Computed values

We ran SevenNet-0 (machine-learned potential) on substitutional Pt on the Pd site ($\mathrm{Pt_{Pd}}$) (site 2 of 3) in orthorhombic Y$_2$Pd$_4$GaSn$_3$ [C222] (on 1 of 12 sublattice sites) and found that its substitution energy E$_{sub}$ is -0.10 eV. We ran r2SCAN on a thin (010)-oriented layer of CdNiF$_4$ (thickness ≈ 10 Å, indexed as {110} in the underlying tetragonal cell, Br substituted for the outermost F) and found that its E$_{vac}$ − E$_{CBM}$ is 5.00 eV. When a 2D slab of orthorhombic ordered ZrS$_{0.5}$Se$_{1.5}$ [Pmn2$_1$] (4L) is calculated with rVV10 (remark: doubtful), the ionization energy is 5.59 eV. We ran PBEsol on the (110) surface of RbAuSeS2 [C2/c] (10.9 Å film) and found that its ionization energy is 5.18 eV. When neutral Se on the Cd site ($\mathrm{Se_{Cd}}$) in monoclinic Pb$_2$CdSnSe$_4$ [P2/m] (32-atom simulation cell) is calculated with HSE06, the computed largest eigenvalue gap in the neighborhood of the Fermi level is 0.406 eV and the computed E$_{gap}$ (HOMO-LUMO) is 0.406 eV. When substitutional Y on the Nd site ($\mathrm{Y_{Nd}}$) in C15 NdPt$_2$ (on 1 of 8 sublattice sites) is calculated with PBEsol, the lattice constant a is 7.649 Å, the avg. dopant–NN distance (16 neighbors) is 3.200 Å and the atomic volume change ΔΩ/Ω$_0$ is -0.349 %. We ran r2SCAN on the (100) facet of orthorhombic SrMgGe [Pnma] (t$_{film}$ = 15.5 Å) and found that its surface formation energy is 1.16 J m-2. We ran r2SCAN on neutral Ni on the Ir site ($\mathrm{Ni_{Ir}}$) in orthorhombic HfIrRhNi [Pmmm] (32-atom simulation cell) and found that its average outward breathing displacement of the defect's nearest neighbours is -0.019 Å and its maximum atomic displacement in the host lattice is 0.041 Å. When the (010) facet of monoclinic HgTl$_2$SnI$_4$ [C2/m] (t$_{film}$ = 9.3 Å) is calculated with PBEsol, the E$_{vac}$ − E$_{CBM}$ is 3.64 eV. We ran HSE06+D3 on a 2D slab of rhombohedral HfSeH$_2$ [R$\bar{3}$m] (1-layer-thick film) and found that its separation of the outermost nuclei along the surface normal is 6.498 Å and its lattice constant a is 3.458 Å. When Pt5PdZn2 [Pbam] is calculated with r2SCAN, the lattice constant a is 5.504 Å, the cell parameter along the b axis is 11.01 Å and the c-axis lattice parameter is 3.892 Å. When the (100) facet of triclinic Zn$_3$Sb$_2$ [P$\bar{1}$] (t$_{film}$ = 8.4 Å) is calculated with PBEsol, the ionization energy is 4.34 eV. We ran r2SCAN+D3(BJ) on hexagonal LaC$_8$ [P6/mmm] and found that its formation energy per atom is -0.15 eV per atom. When tetragonal GdAu$_2$Si$_2$ [P4/nmm] is calculated with PBEsol, the lattice constant a is 4.260 Å and the c-axis lattice parameter is 10.15 Å. We ran PBEsol on the (111) surface of Cu3Zn [Pm-3m] (8.4 Å film) and found that its average DOS within approximately ±0.2 eV of the Fermi level is 0.421 states/eV per atom. When a thin (001)-oriented layer of CaCo$_4$Sn$_6$ (approximately 9 Å thick, indexed in the ordered unit cell, with Ge on the outermost Sn sites) is calculated with PBEsol, the mean nearest-neighbor separation is 2.506 Å, the separation of the outermost nuclei along the surface normal is 8.290 Å and the separation between a replacement atom and the closest atom in the rest of the thin film is 2.357 Å.